DFT results

When Gd on the Hf sublattice paired with a missing O atom at the 180° ferroelectric domain wall on (010) in polar orthorhombic (Pca2₁) HfO₂ (with the tetragonal pattern reversed and the polar layers in register, which is locally Pbca, charge +1, defect at (0, 0, 0) and (0.25, -0.25, 0.25) of the non-polar parent's cell, 3-fold O site, one defect per 53 Å² of wall) is calculated with PBEsol on r2SCAN+rVV10 geometries (remark: not checked against measurements; uncorrected for its images' field, which can attract the wall), the defect binding energy at the domain wall, where positive values favour binding is 0.041 eV and the abs(ΔE) between the two domains is 0.000 eV.
When substitutional Al_Ti at the 180° domain boundary on (100) in tetragonal BaTiO₃ (with a and b clamped to SrTiO3, charge -1, defect at (0.5, 0.5, 0.5) of the non-polar parent's cell, one defect per 65 Å² of wall) is calculated with HSE06 on r2SCAN+rVV10 geometries (remark: not checked against measurements; uncorrected for its images' field, which can attract the wall), the defect binding energy at the domain wall, where positive values favour binding is 0.008 eV and the abs(ΔE) between the two domains is 0.001 eV.